First-principles data

Compound, Symmetry, Functional, Result
HfScCa2Sb2, "P-4m2, #115", r²SCAN, density 5.66 g cm⁻³; signed distance to the hull of all other phases (positive above) 111 meV atom⁻¹; cohesive energy of the solid 4.13 eV atom⁻¹; density of states at the Fermi level 0.28 per eV per atom
3R-RhAgO2, -, r²SCAN+rVV10, density 8.00 g cm⁻³; signed distance to the hull of all other phases (positive above) 10 meV atom⁻¹; cohesive energy of the solid 4.41 eV atom⁻¹